Task: estimate the r2SCAN result for orthorhombic Hf2Mn3Nb (Amm2).
Answer: shortest Mn–Mn distance 2.53 Å, closest Nb–Mn contact distance 2.56 Å and closest Hf–Mn contact distance 2.98 Å

Q: What does r2SCAN give for tetragonal FeMoV2 (P4/mmm)?
A: The intensity reflection coefficient at 450 nm is 59 %, the intensity reflection coefficient at 550 nm is 61 %, the intensity reflection coefficient at 633 nm is 59 % and the intensity reflection coefficient at 650 nm is 58 %.

Q: What does r2SCAN give for monoclinic Li2N5Ta3 (C2/m)?
A: The intensity reflection coefficient at 450 nm is 24 %, the intensity reflection coefficient at 550 nm is 29 %, the intensity reflection coefficient at 633 nm is 38 % and the intensity reflection coefficient at 650 nm is 38 %.

Q: What does r2SCAN+U give for hexagonal Cl8Cs3U (P63mc)?
A: The U magnetic moment is 1.11 Bohr magnetons.

Q: What does r2SCAN+rVV10 give for monoclinic Pd(NH3)4Cl2·4NH3 (P21/c)?
A: The Pd 4d orbital occupancy per atom is 8.7, the barycentre of the filled part of the Pd 4d band referenced to the valence band edge Ev is -1.00 eV, the N 2p orbital occupancy per atom is 4.3, the barycentre of the filled part of the N 2p band referenced to the valence band edge Ev is -4.85 eV, the H 1s orbital occupancy per atom is 0.5 and the barycentre of the filled part of the H 1s band referenced to the valence band edge Ev is -6.27 eV.

Q: What does r2SCAN give for MgIr2Si2 (P4/nmm)?
A: The rigidity modulus is 55.5 GPa, the tensile modulus is 151 GPa, the ν is 0.36, the mass density is 9.81 g/cm^3, the bulk modulus B is 181 GPa and the elastic anisotropy (universal index) is 0.67.

Task: estimate the r2SCAN result for tetragonal BaO5PdTb2 (P4/mbm).
Answer: formation enthalpy -2.98 eV per atom

Task: estimate the r2SCAN result for hexagonal Hf9SeW4 (P63/mmc).
Answer: ⟨V_Bader⟩(Hf) 18.5 Å3, ⟨V_Bader⟩(W) 23.3 Å3 and ⟨V_Bader⟩(Se) 24.5 Å3

Q: What does r2SCAN give for Na17Ba14CaN6 (P-1)?
A: The bulk modulus is 9 GPa.

Q: What does r2SCAN give for monoclinic CrEuHO5 (P21/c)?
A: The C44 is 36.7 GPa, the C55 is 27.8 GPa, the C66 is 30.7 GPa, the C15 is 3.3 GPa, the C25 is 6.7 GPa and the C35 is 0.8 GPa.

Task: estimate the r2SCAN result for orthorhombic NbRhV (Imma).
Answer: Fermi-level DOS projected onto Nb 4d orbitals (per eV per Nb atom) 1.25, Fermi-level DOS projected onto V 3d orbitals (per eV per V atom) 0.93 and Fermi-level DOS projected onto Rh 4d orbitals (per eV per Rh atom) 0.48

Task: estimate the r2SCAN result for orthorhombic Ce3Ge2Rh2 (Pbcm).
Answer: closest Rh–Ge contact distance 2.56 Å, closest Ce–Rh contact distance 2.82 Å and closest Ce–Ge contact distance 3.05 Å